Computed values

## orthorhombic Mg4Al4Si3 (Immm)
r²SCAN results
D_calc: 2.41 g cm⁻³
E_compound − E_competing phases: 235 meV atom⁻¹
cohesive energy Ec: 3.08 eV atom⁻¹
Fermi-level density of states: 0.36 per eV per atom

## tetragonal Na5SnTe (P4/mmm)
r²SCAN results
D_calc: 2.88 g cm⁻³
cohesive energy Ec: 2.13 eV atom⁻¹
Fermi-level density of states: 0.164 per eV per atom

## hexagonal YbCuSi (P63/mmc)
r²SCAN results
D_calc: 7.84 g cm⁻³
E_compound − E_competing phases: -35 meV atom⁻¹
cohesive energy Ec: 4.10 eV atom⁻¹
Fermi-level density of states: 1.58 per eV per atom

## Ba2MgH6 (P-3m1)
r²SCAN+rVV10 results
D_calc: 4.05 g cm⁻³
E_compound − E_competing phases: -28 meV atom⁻¹
cohesive energy Ec: 2.85 eV atom⁻¹

## Ca3BiBr3 (Pm-3m)
r²SCAN+rVV10 results
D_calc: 4.14 g cm⁻³
E_compound − E_competing phases: 19 meV atom⁻¹
cohesive energy Ec: 3.81 eV atom⁻¹

## hexagonal KAu2Zn3 (P6/mmm)
LDA results
D_calc: 9.22 g cm⁻³
Fermi-level density of states: 0.25 per eV per atom

## monoclinic GeBrF5 (C2/c)
r²SCAN+rVV10 results
D_calc: 3.68 g cm⁻³
E_compound − E_competing phases: 58 meV atom⁻¹
cohesive energy Ec: 3.39 eV atom⁻¹

## ScZrAl4 (R-3m)
r²SCAN results
D_calc: 3.81 g cm⁻³
E_compound − E_competing phases: -5 meV atom⁻¹
cohesive energy Ec: 4.59 eV atom⁻¹
Fermi-level density of states: 0.32 per eV per atom

## NaMgH3 (R-3c)
r²SCAN results
D_calc: 1.51 g cm⁻³
cohesive energy Ec: 2.25 eV atom⁻¹

## rhombohedral La3URu3 (R3c)
r²SCAN results
D_calc: 8.66 g cm⁻³
E_compound − E_competing phases: 101 meV atom⁻¹
cohesive energy Ec: 5.47 eV atom⁻¹
Fermi-level density of states: 0.63 per eV per atom

## orthorhombic lanthanum tungsten nitride (LaWN3) (Pna21)
r²SCAN results
D_calc: 9.35 g cm⁻³
E_compound − E_competing phases: 6 meV atom⁻¹
cohesive energy Ec: 6.47 eV atom⁻¹

## RbTeO3 (Fm-3m)
r²SCAN results
D_calc: 6.17 g cm⁻³
E_compound − E_competing phases: 138 meV atom⁻¹
cohesive energy Ec: 3.58 eV atom⁻¹

## cubic ScRhBi (F-43m)
r²SCAN+rVV10 results
D_calc: 9.10 g cm⁻³
E_compound − E_competing phases: -46 meV atom⁻¹
cohesive energy Ec: 4.98 eV atom⁻¹
Fermi-level density of states: 0.85 per eV per atom

## monoclinic Be(N3)Cl (C2/m)
r²SCAN+rVV10 results
D_calc: 1.85 g cm⁻³
E_compound − E_competing phases: 328 meV atom⁻¹
cohesive energy Ec: 4.34 eV atom⁻¹

## LaPaO4 (R-3m)
r²SCAN results
D_calc: 8.48 g cm⁻³
cohesive energy Ec: 7.60 eV atom⁻¹

## rhombohedral LuBN2 (R-3m)
PBE results
D_calc: 6.58 g cm⁻³
E_compound − E_competing phases: 159 meV atom⁻¹
cohesive energy Ec: 6.59 eV atom⁻¹